Computed values

| compound | space group | system | method | work function Φ [eV] |
|---|---|---|---|---|
| ordered ZrIn0.5Al0.5(1 0 0) | I-4m2, no. 119 | film 10.4 angstroms in thickness | DFT-r2SCAN | 3.84 |
| BaCa2Mg | - | (110)-oriented film, ~12 Å thick, indexed on the ordered crystal's axes, outermost Ca replaced by La | HSEsol | 2.76 |